| Crystal | Case | Theory | Remark | BDE(0 K) [eV] |
|---|---|---|---|---|
| gas-phase dissociation EtCOMe → CH3C(O)CH2 + CH3 | parent molecule: 2-butanone | r2SCAN-D4//ωB97X-D3(BJ) | not checked against measurements | 3.20 |